Simulation summary

Formula  Case  Theory  Remark  Result
dissociation of adsorbed CH$_2$CCHC into adsorbed CHCCHC and H on Ru(10$\bar{1}$1)  -  RPBE//rev-vdW-DF2  not checked against measurements  ΔE of reaction with adsorbates at infinite separation -0.26 eV
COH(a) → CO(a) + H(a) on TiN(100)-N/Ti  -  optB88-vdW//rev-vdW-DF2  not checked against measurements  ΔE of reaction with adsorbates at infinite separation -0.95 eV
amorphous SiO$_2$ with 4.1×10¹⁴ OH/cm²  reaction [CH3O3S]* + Hf(NMe2)4 → NMe2* + [CH3O3S]Hf(NMe2)3 (Hf(NMe2)4 = tetrakis(dimethylamido)hafnium) at a full inhibitor layer of methanesulfonic acid (bound by MeSO3H + OH* → CH3SO3* + H2O; 3.4 per nm²), A = 1.45 nm² per cell  r2SCAN+rVV10  not checked against measurements; one patch of a glass that a learned potential made; the slab has a lower form  reaction energy to the adsorbed products, relative to the separated reactants -1.58 eV
dissociation of adsorbed MoOI$_2$ into adsorbed MoOI and I on Mo(321)  -  r2SCAN+rVV10//rev-vdW-DF2  this method puts whole depositions too far uphill; a bond is so stretched that an adsorbate may be little more than its pieces  ΔE of reaction with adsorbates at infinite separation -0.34 eV
reaction Cu(Cp)* + O* → Cu* + cyclo[CH(O)CHCHCHCH]* on Cu(111)  -  r2SCAN+rVV10//rev-vdW-DF2  this method puts whole depositions too far uphill  ΔE of reaction with adsorbates at infinite separation 0.94 eV
reaction TiF* + H* → Ti* + HF* on Si/Ti-terminated C54-TiSi2(131) (axes a < b < c)  -  RPBE//rev-vdW-DF2  this method puts whole depositions too far uphill  ΔE of reaction with adsorbates at infinite separation 1.86 eV
dissociation of adsorbed WO$_2$F into adsorbed WO$_2$ and F on W(110)  -  r2SCAN+rVV10//rev-vdW-DF2  this method puts whole depositions too far uphill  ΔE of reaction with adsorbates at infinite separation 0.18 eV
Al(CH$_3$CH(CH$_2$)CH$_3$)I* → AlI* + CH$_3$CH(CH$_2$)CH$_3$* on the Al-terminated γ-TiAl(110) surface  -  r2SCAN+rVV10//rev-vdW-DF2  this method puts whole depositions too far uphill; the slab's lower magnetic state isn't used  ΔE of reaction with adsorbates at infinite separation 0.39 eV
surface reaction HCOOH* + Cl* ⟶ HCOO* + HCl* on the Rh(111) slab  -  RPBE//rev-vdW-DF2  not checked against measurements  ΔE of reaction with adsorbates at infinite separation 0.87 eV
reaction Ni(tmeda)Cl2* → Ni(CH3N(CH2)CH2CH2N(CH3)CH3)Cl2* + H* on Ni/Si-terminated NiSi(111)  tmeda: tetramethylethylenediamine  optB88-vdW//rev-vdW-DF2  this method puts whole depositions too far uphill  ΔE of reaction with adsorbates at infinite separation -1.60 eV
the reaction SiHOC(CH3)(CHC(CH3)(O))* → SiOC(CH3)(CHC(CH3)(O))* + H* on Si-terminated CoSi2(111)  -  rev-vdW-DF2  not checked against measurements  ΔE of reaction with adsorbates at infinite separation 0.27 eV
amorphous HfO$_2$ with 6.7×10¹⁴ OH/cm²  reaction [C6H13S]* + Hf(NMe2)4 → NMe2* + [C6H13S]Hf(NMe2)3 (Hf(NMe2)4 = tetrakis(dimethylamido)hafnium) at a full inhibitor layer of hexanethiol (bound by HexSH + OH* → C6H13S* + H2O; 4.2 per nm²), A = 1.19 nm² per cell  optB88-vdW//r2SCAN+rVV10  not checked against measurements; in the adsorbed product the ligand only bridges to the surface; one patch of a glass that a learned potential made  reaction energy to the adsorbed products, relative to the separated reactants 0.99 eV